Calculated properties

SevenNet-0 (machine-learned potential) gives W2MoGe3Si3 (space group Cm) (uniaxial [001] strain of -1.5%) an E_strained − E_unstrained of 1.619 meV/atom and a uniaxial stress (+ tensile, − compressive) of -2.440 GPa.
SevenNet-l3i5 (machine-learned potential) predicts that Na2NiO2 (space group Cmc2_1) has a relative total energy (P-3m1 phase taken as zero) of -123.9 meV/atom.
PET-OMat-S (machine-learned potential) gives SrCoCO2 (space group P4/mmm) an elastic modulus C44 of 7.07 GPa and a νH of 0.365.
DFT-PBEsol predicts that Li4MgPbO4 (space group C2/m) has an enthalpy of formation of -1.75 eV atom⁻¹.
DFT-PBEsol gives Ca2TiNbO6 (space group P4/mmm) a volume per atom of 12.0 Å^3/atom.
MACE-MPA-0 (machine-learned potential) gives NaHTeO4 (space group P2_1/c) an enthalpy of formation of -1.26 eV atom⁻¹.
SevenNet-l3i5+D3(BJ) (machine-learned potential) predicts that K2CaH2Cl2 (space group P4/mmm) has an enthalpy of formation of -1.36 eV atom⁻¹.
DFT-PBEsol predicts that TiNbO4 (space group Cmmm) (remark: doubtful: it includes the strain energy of another functional's geometry) has a relative total energy (Pmn21 phase taken as zero) of 1.03 meV/atom.
BKS (force field) gives SiO2 (space group Fddd) (+1% uniaxial strain along [100], other dimensions held) an E_strained − E_unstrained of 0.969 meV/atom and a uniaxial stress (+ tensile, − compressive) of 2.266 GPa.
hybrid DFT (HSE06) gives Cd4SSe2Te (space group P3m1) a calculated energy gap of 0.66 eV.
DFT-PBEsol predicts that Pb2HfNbO6 (space group P4/mmm) has a unit cell dimension a of 4.071 Å, a lattice constant c of 8.158 Å, a ρ of 9.601 g/cm^3 and a mean nearest-neighbour distance of 2.194 Å.
mBJ gives MgGeSSe (space group R3m) a directionally averaged hole effective mass (harmonic mean) of 0.735 m_0.
GFN1-xTB (tight binding) gives bulk Janus 3R-MoSSe (remark: doubtful: it relaxed to a cell whose proportions differ from the given one's by over 8%) a volume per atom of 18.6 Å^3/atom.
PW91 predicts that a sheet of InGaS2 (+3% biaxial strain in its plane) (remark: doubtful) has an EA of 4.73 eV.
PET-OMat-S+D3(BJ) (machine-learned potential) gives SnZrS2Se2 (space group P-3m1) (remark: without LO-TO splitting) an ω_max(Γ) of 338 1/cm.
DFT (LDA) predicts that CaZn3O4 (space group I-42m) has a directionally averaged hole effective mass (harmonic mean) of 1.083 m_0.